First-principles data

Formula & Case & Functional & Remark & Vacuum-aligned HOMO level of the starting slab [eV] & Slab conduction band minimum (CBM) including surface states, relative to vacuum, before reaction [eV] & Highest occupied orbital energy ε$_{HOMO}$ of the slab relative to E$_{vac}$ (post-step, any volatile product removed) [eV] \\
\hline
Ge(111) with a monolayer of H (one on each outermost Ge atom) & etch step (*Ge)SiH2Cl + HCl(g) → *GeH + SiH2Cl2(g) (HCl breaking the last Si-Ge back bond), 1.25 nm² cell & r2SCAN+rVV10 & its k-points omit Γ, so the gap may be too wide & -4.82 & -3.33 & -4.69 \\